DFT results

With PBEsol ΔSCF on r2SCAN+rVV10 geometries, we obtain for a surface Co atom (bonded to 9 Co, and to 2 F of the adsorbate; 0.2 Å above the adsorbate-free surface's top heavy atom; one of 2 alike) beside the adsorbed product of the step MoF6 → MoF5* + F* on pristine cobalt (0001) substrate (adsorbate coverage of 1.19 per nm²) (remark: its lab check passed, but had no case like this; its calibration, in a metal, may not carry over; the product may have lower forms; about the mean of a spin-split line) a Co 2p3/2 core-level binding energy (CLBE, Fermi-level reference, aligned to one measured peak) of 778.10 eV.